formula & space group & system & functional & remark & result \\
\hline
Ga$_2$Rh$_2$Sr & Fddd & dilute Cu impurity & DFT-r2SCAN & it replaces Rh & solution enthalpy at the solid solubility limit 0.55 eV; volume change -1.0 Å³ per solute atom \\
GeS2 & P42/nmc & As on Ge's site, in the growth that favours it most & r2SCAN+rVV10 with HSE06 band edges & - & formation energy (E$_F$ = E$_g$/2) 1.21 eV \\
rock-salt YbS & Fm-3m & (111) surface, ending in half a plane of S over Yb & DFT-r2SCAN & - & out-of-plane displacement of outer sulfur atoms (positive away from the slab centre) -0.15 Å \\
Ni (nickel) & - & nickel interstitial migration, path: the easiest & r2SCAN on a learned potential's paths & - & E$_m$ 0.12 eV \\
MnP-type palladium monogermanide & Pnma & dilute Nb impurity & DFT-r2SCAN & it replaces Pd; with a chemical potential of -0.84 eV for the replaced atom & enthalpy of solution from the pure element 0.02 eV \\
monoclinic hafnium oxide & - & complex of hafnium-site lutetium and hafnium-site yttrium & DFT-HSE06 & shallow levels aren't counted & lowest stable charge state -2 e \\
ClO$_3$PbV(001) & Pnma & O termination above PbO$_2$, from the bulk band edges & DFT-HSE06 & - & EA 4.90 eV \\
HgP$_{14}$Pb & Pnma & phosphorus-site sulfur, site 8d at 0.14 0.05 0.14, in the growth that favours it most & r2SCAN with HSE06 band edges & further charges may be stable & formation energy (E$_F$ = E$_g$/2) 0.73 eV \\
Co$_5$Ga$_6$(101) & Immm & half a layer of Co termination above 2 Ga & DFT-r2SCAN & - & site-projected magnetic moment of the outermost Co atoms 1.80 Bohr magnetons \\
antiperovskite Dy$_3$InN(111) & - & Dy$_3$In termination above N and, on the other side, N termination above Dy$_3$In & DFT-r2SCAN & - & averaged surface energy E$_{surf}$ 1.55 J/m²; mean surface stress (f$_{xx}$ + f$_{yy}$)/2 (tension positive) 0.3 N/m \\
Ga$_{0.5}$Mn$_{0.5}$Ni & Pm-3m & disordered solid solution & DFT-r2SCAN & The cell didn't keep the structure that is given, since it was strained by 7%, so its values are those of a distorted form & ⟨Mn–Ni⟩ bond length 2.53 Å; ⟨Ga–Ni⟩ bond length 2.50 Å \\
Mg2Si & Fm-3m & interstitial Li, in the growth that favours it most & r2SCAN with HSE06 band edges & - & formation energy (E$_F$ = E$_g$/2) -0.01 eV \\